Calculated properties

Task: estimate the PBEsol result for Si: the Si(001) surface with 1 F added and 3 Si removed, structure 594d74.
Answer: total energy change from the initial state -0.50 eV